Calculated properties

* Cd1 Pb1 Se4 Zn2 [P3m1, #156]: SCAN electron effective mass 0.74 m_e
* Ba2HFBr2 [P-4m2]: PBEsol lowest optical-branch frequency at the BZ center (negative for an imaginary mode) 73.27 cm-1, direction-averaged optical dielectric constant 3.779, direction-averaged n(0) 1.944, n$_{e}$ − n$_{o}$ -0.004
* D023 MnPd$_{3}$: SCAN total magnetic moment per atom 1.27 μB per atom
* HfV5 [Cmmm]: rev-vdW-DF2 electronic density of states near the Fermi level (within about 0.2 eV) 1.720 states/eV per atom
* As1 C2 Pb1 V4 [P-6m2, #187]: PBEsol elastic constant C$_{33}$ 281.1 GPa, elastic constant C$_{44}$ 94.57 GPa, Poisson's ratio (Voigt–Reuss–Hill average) 0.275, polycrystalline longitudinal sound velocity 5.999 km/s, isotropic aggregate V$_{S}$ 3.341 km/s, Debye temperature from elastic wave velocities 475.5 K
* Be1 Se1 Te1 Zn1 [Ima2, #46]: PET-OMAD-S (machine-learned potential) E$_{form}$ -0.51 eV per atom
* I5 In4 Na1 [R-3m, #166]: PBEsol elastic constant C$_{13}$ 15.92 GPa, elastic constant C$_{33}$ 23.10 GPa, elastic constant C$_{44}$ 14.13 GPa, Poisson's ratio (Voigt–Reuss–Hill average) 0.325, polycrystalline longitudinal sound velocity 2.364 km/s, isotropic aggregate V$_{S}$ 1.204 km/s
* Si5CSn4 [R3m], -1% biaxial strain in the (11-20) plane: GFN1-xTB (tight binding) strain energy per atom 0.720 meV/atom, ⟨σ$_{∥}$⟩ (tension positive) -0.751 GPa
* Au2 La1 Li2 [I4/mmm, #139], -1.6% biaxial strain in the (001) plane: HSE06 volume 21.1 Å3/atom
* Nb1 O10 Sn1 Zr3 [R3m, #160]: MACE-MPA-0 (machine-learned potential) elastic constant C$_{44}$ 112.5 GPa, Poisson's ratio (Voigt–Reuss–Hill average) 0.312, polycrystalline longitudinal sound velocity 6.585 km/s, isotropic aggregate V$_{S}$ 3.444 km/s, Debye temperature from elastic wave velocities 507.2 K
* Ba1 Ca1 F2 [R-3m, #166]: PET-MAD-S 1.6 (machine-learned potential) volume 26.6 Å3/atom
* C16H4F6P2Te2 [P-1]: r²SCAN+D3(BJ) directionally averaged hole effective mass (harmonic mean) 1.471 m_e
* Al3 Ce1 Co2 [P6/mmm, #191]: SevenNet-0 (machine-learned potential) lowest optical-branch frequency at the BZ center (negative for an imaginary mode) 76.33 cm-1
* Co1 Fe3 Ni1 Pd1 [P3m1, #156]: PET-OMat-S (machine-learned potential) arithmetic mean of the Voigt and Reuss shear moduli 48.92 GPa, aggregate Young's modulus Y (VRH) 133.8 GPa, elastic constant C$_{11}$ 276.7 GPa, elastic constant C$_{12}$ 125.8 GPa, elastic constant C$_{13}$ 100.5 GPa, elastic constant C$_{33}$ 301.5 GPa
* Ag3 Al4 Ir6 Rh3 [Cm, #8]: LDA (remark: doubtful: it includes the strain energy of another functional's geometry) E$_{form}$ -0.21 eV per atom
* As1 Br2 Pb4 Sb1 [I-4m2, #119], +1.5% biaxial strain in the (001) plane: MS0 volume 33.1 Å3/atom